formula  system  functional  remark  stable defect charge from VBM to CBM of amorphous InGaZnO$_{4}$ [e]
a regular Si atom (as a self-trapping site) near the interface of amorphous SiO2 on amorphous InGaZnO4 (model 2)  6.1 Å into the amorphous SiO2 from interface 2, at a site bonded to 4 O  HSE06 hybrid DFT  one site in one model; shallow levels aren't counted  0.00
Si on Al's site near the interface of amorphous Al2O3 on amorphous InGaZnO4  0.5 Å into the amorphous Al2O3 from interface 2, at a site bonded to 4 O  TASK  one site in one model; shallow levels aren't counted  1